Relaxed structures from a DFT study of the recoil ejection of F from the surface of initially bare Al(100), then modified (added F: 6.3 per nm²)

They can include metastable forms, forms that only their symmetry keeps from distorting, and reference structures, such as a clean host or a free molecule. Many lattices were held, and may come from another functional. Learned potentials proposed many of the starting structures, and made any amorphous part.

A slab (80 Al and 8 F atoms), relaxed in r2SCAN with the first 32 atoms held:
88
Lattice="11.281 0 0 0 11.281 0 0 0 25.6" pbc="T T F"
Al 1.41 1.41 2
Al 4.23 1.41 2
Al 7.051 1.41 2
Al 9.871 1.41 2
Al 1.41 4.23 2
Al 4.23 4.23 2
Al 7.051 4.23 2
Al 9.871 4.23 2
Al 1.41 7.051 2
Al 4.23 7.051 2
Al 7.051 7.051 2
Al 9.871 7.051 2
Al 1.41 9.871 2
Al 4.23 9.871 2
Al 7.051 9.871 2
Al 9.871 9.871 2
Al 0 0 3.994
Al 2.82 0 3.994
Al 5.641 0 3.994
Al 8.461 0 3.994
Al 0 2.82 3.994
Al 2.82 2.82 3.994
Al 5.641 2.82 3.994
Al 8.461 2.82 3.994
Al 0 5.641 3.994
Al 2.82 5.641 3.994
Al 5.641 5.641 3.994
Al 8.461 5.641 3.994
Al 0 8.461 3.994
Al 2.82 8.461 3.994
Al 5.641 8.461 3.994
Al 8.461 8.461 3.994
Al 1.41 1.41 6.032
Al 1.415 7.051 6.035
Al 7.051 7.051 6.041
Al 4.244 1.41 6.091
Al 7.053 1.41 6.065
Al 9.865 1.41 6.093
Al 1.413 4.215 6.057
Al 4.247 4.228 6.096
Al 7.054 4.227 6.083
Al 9.857 4.227 6.114
Al 4.22 7.051 6.064
Al 9.88 7.051 6.066
Al 1.413 9.887 6.057
Al 4.247 9.873 6.097
Al 7.054 9.875 6.083
Al 9.857 9.875 6.114
Al 0.044 0.012 8.092
Al 2.792 0.006 8.102
Al 0.044 2.808 8.092
Al 2.792 2.815 8.102
Al 0.035 5.632 8.079
Al 2.779 5.645 8.072
Al 5.642 5.669 8.12
Al 8.453 5.665 8.13
Al 5.642 8.433 8.12
Al 8.453 8.436 8.13
Al 0.035 8.47 8.079
Al 2.779 8.457 8.072
Al 5.639 0.019 8.176
Al 8.447 0.027 8.173
Al 5.639 2.802 8.176
Al 8.447 2.794 8.172
Al 9.968 4.241 10.036
Al 9.968 9.86 10.036
Al 9.934 1.41 10.149
Al 4.135 4.302 10.067
Al 4.152 7.051 10.061
Al 10.066 7.05 10.065
Al 4.135 9.799 10.067
Al 1.409 1.41 10.197
Al 4.152 1.41 10.16
Al 1.402 4.234 10.172
Al 7.007 4.345 10.167
Al 1.471 7.051 10.163
Al 7.007 9.756 10.166
Al 1.402 9.868 10.172
F 7.106 5.692 11.426
F 7.105 8.408 11.424
F 7.051 3.13 11.518
F 7.05 10.972 11.517
F 5.301 1.41 11.579
F 8.795 1.41 11.579
Al 8.214 7.051 11.779
Al 7.05 1.41 12.059
F 8.433 7.052 13.413
F 7.05 1.409 13.7
